Calculated properties

revPBE+SOC predicts that TaMoC2 (C2/m) (remark: doubtful) has a DOS within ~0.4 eV of EF of 0.441 states/eV per atom.
revPBE gives SrRuO3 (Imma) a DOS within ~0.4 eV of EF of 0.459 states/eV per atom, a spin polarization near EF of -31.79 % and a largest local magnetic moment (spin contribution) of 1.027 μB. In the lab, SrRuO3 (perovskite, Pnma) shows an ordered moment of 1.4 μB (for Ru, neutron diffraction).
GGA-PBE gives La4PbSb2 (I-42d) (+1.6% biaxial strain in the (001) plane) (remark: doubtful: the average over energy may be far from the value at the Fermi level itself, and can even change the other way) a DOS within ~0.4 eV of EF of 0.885 states/eV per atom.
r²SCAN gives ordered Hf0.5Zr0.5N (P-6m2) (P-6m2 configuration, 50% heteroatomic pairs) a DOS within ~0.4 eV of EF of 0.233 states/eV per atom.
GGA-PBE predicts that Ta8C5 (R-3m) (under uniaxial strain of -1.5% in the [0001] direction) has a DOS within ~0.4 eV of EF of 0.427 states/eV per atom, a strain energy per atom of 3.146 meV per atom and a uniaxial tensile stress (negative in compression) of -4.624 GPa.
PBE+D2 gives CoNi3Si4 (Pmc21) ((001)-plane biaxial strain: +2.4%) a DOS within ~0.4 eV of EF of 0.319 states/eV per atom.
r²SCAN predicts that W2RuIrO8 (Cmm2) (remark: doubtful) has a DOS within ~0.4 eV of EF of 0.317 states/eV per atom.
PBE+D3(BJ) gives Mo3ReS6Se2 (Cm) ((100)-plane biaxial strain: -2.25%) a DOS within ~0.4 eV of EF of 0.217 states/eV per atom, a strain energy per atom of 13.28 meV per atom and an average in-plane stress (tensile positive) of -5.454 GPa.